{"formula": "BaTlI3", "sg": "Pnma", "case": "temperature: 250", "xc": "Boltzmann equation in PET-MAD, on a structure that the potential relaxed and DFT didn't", "mean lattice thermal conductivity at 250 K by the Boltzmann equation in a learned potential [W/(m K)]": 0.31, "lattice thermal conductivity in its best direction at 250 K by the Boltzmann equation in a learned potential [W/(m K)]": 0.43, "ratio of the best direction's lattice thermal conductivity to the worst's at 250 K by the Boltzmann equation in a learned potential": 1.75, "mean lattice thermal conductivity with one isotope of each element at 250 K by the Boltzmann equation in a learned potential [W/(m K)]": 0.31, "mean width of the phonons, as a share of their frequency, at 250 K by the Boltzmann equation in a learned potential [%]": 6.7, "share of the lattice thermal conductivity that is tunnelling between modes at 250 K by the Boltzmann equation in a learned potential [%]": 34}
{"formula": "RbBaI3", "sg": "Pnma", "case": "temperature: 250", "xc": "Boltzmann equation in PET-MAD, on a structure that the potential relaxed and DFT didn't", "mean lattice thermal conductivity at 250 K by the Boltzmann equation in a learned potential [W/(m K)]": 0.38, "lattice thermal conductivity in its best direction at 250 K by the Boltzmann equation in a learned potential [W/(m K)]": 0.52, "lattice thermal conductivity in its worst direction at 250 K by the Boltzmann equation in a learned potential [W/(m K)]": 0.22, "ratio of the best direction's lattice thermal conductivity to the worst's at 250 K by the Boltzmann equation in a learned potential": 2.40, "mean lattice thermal conductivity with one isotope of each element at 250 K by the Boltzmann equation in a learned potential [W/(m K)]": 0.38, "mean width of the phonons, as a share of their frequency, at 250 K by the Boltzmann equation in a learned potential [%]": 4.3}